Sr3Au2Sn3Pb in P1, P1 chemical order, 50% hetero-pairs
functional: PET-OMAD-S (machine-learned potential)
K_0: 44 GPa

cubic potassium tantalate
functional: r2SCAN
K_0: 209 GPa
observed: bulk modulus 235 GPa (cubic perovskite, adiabatic)

Sc3Ni2Cd in P4/mmm
functional: r2SCAN
K_0: 94 GPa

TaPd2Cu in P4/mmm
functional: PET-OMat-S (machine-learned potential)
K_0: 173 GPa

Hf2ZrSiSe8 in P-42m
functional: SevenNet-0 (machine-learned potential)
K_0: 90 GPa

MgY2Zn2Cd2 in P1
functional: PET-OMat-S (machine-learned potential)
K_0: 56 GPa

Y2RuNiGe4 in Amm2
functional: r2SCAN
K_0: 110 GPa

Rh2CoAl3 in P4/mmm
functional: r2SCAN
K_0: 205 GPa

RbNa2Bi in Fm-3m
functional: PBEsol
K_0: 17 GPa

Cr2Zn2CoNi in Amm2
functional: PET-OMat-S (machine-learned potential)
K_0: 153 GPa

Sc4GaC2Pb in P-6m2
functional: HSE06
K_0: 96 GPa

Hf2ZrGe2 in P4/mbm
functional: PET-OMat-S (machine-learned potential)
K_0: 126 GPa

MgZrPdAg in F-43m
functional: r2SCAN
K_0: 116 GPa

Nd2MnRePb2 in P-4m2
functional: PET-OMat-S (machine-learned potential)
K_0: 68 GPa

NbRu2In in Fm-3m
functional: PBEsol
K_0: 235 GPa

Hf4Si2CO in P-3m1
functional: PBEsol
K_0: 174 GPa